Crystal  Space group  Case  Functional  Remark  Result
Br5Cs2FRe  I4mm, #107  neutral bromine vacancy (site 1 of 2), calculated in a cell of 36 atoms  PBEsol  not the ground state; doubtful: the moment doesn't fit the electron count, so bands are partly filled on this k-mesh  net μ_spin per cell 12.29 μB; maximum spin magnetic moment on a single atom 1.789 μB
Ni5Rh4  I4/mmm, #139  -  HSE06  doubtful: the run may have ended in a false, metastable or unconverged electronic or spin state  maximum spin magnetic moment on a single atom 1.110 μB
U3O8 (triuranium octaoxide)  P-31m, #162  -  HSE06  doubtful  density of states within about 0.4 eV of the Fermi energy 0.223 states/eV per atom; spin polarization around the Fermi energy 100 %
Cd3S2Te  Imm2, #44  (010) surface, 6.4 Å thick film  PBEsol  -  surface energy per unit area 0.44 J/m^2
Ga2Nb3Ti  -  film, in (010) orientation,, around 13 Å in thickness, indices relative to the ordered structure's axes, outermost Ga exchanged for In  r2SCAN  -  density of states within about 0.2 eV of the Fermi energy 0.876 states/eV per atom
Ag5Cu3  C2/m, #12  -  PBEsol  -  average volume per atom 14.7 Å³ per atom
SrGe2I6  C2/m  sheet, 1 layer  vdW-DF2  doubtful: it includes the strain energy of another functional's geometry  E_form -1.03 eV atom⁻¹
Co4Ga3Hf  P4/mmm, #123  -  r2SCAN  -  lattice parameter along the a axis 4.041 Å; c lattice constant 6.064 Å; calculated density 10.45 g/cc; average nearest-neighbor distance ⟨dNN⟩ 2.499 Å; mean separation ⟨d⟩ between cobalt and its 14 closest neighbors 2.694 Å
CsF6HgNa  P312, #149  -  SevenNet-l3i5 (machine-learned potential)  without LO-TO splitting  highest-frequency Γ mode without LO–TO splitting 477 1/cm
CrO4Sn  I-4m2, #119  neutral chromium interstitial, calculated in a cell of 30 atoms  PBEsol  -  density of states within about 0.4 eV of the Fermi energy 0.228 states/eV per atom; spin polarization around the Fermi energy 96.99 %; net μ_spin per cell 16 μB
CHf2Ru6  Fm-3m, #225  (111) surface, 13.7 Å thick film  r2SCAN  -  surface energy per unit area 2.70 J/m^2
Na2PdSe2  Cmc21, #36  (100) surface, 3.7 Å thick film  HISS  -  conduction band minimum below the vacuum level 2.47 eV
MoF5 (molybdenum pentafluoride)  C2/c, #15  -  LDA  -  maximum spin magnetic moment on a single atom 0.771 μB
Nb3Se8W  -  neutral niobium vacancy (site 1 of 3) in a sheet, calculated in a cell of 36 atoms  HSE06  -  density of states within about 0.4 eV of the Fermi energy 0.354 states/eV per atom
BiSe5Y6  C2/m, #12  neutral interstitial nitrogen, calculated in a cell of 36 atoms  HSE06  -  density of states within about 0.4 eV of the Fermi energy 0.347 states/eV per atom
B6Nb2Y  P6/mmm, #191  (10-10) surface, 9.4 Å thick film  r²SCAN+SOC  doubtful: it includes the strain energy of another functional's geometry  surface energy per unit area 3.72 J/m^2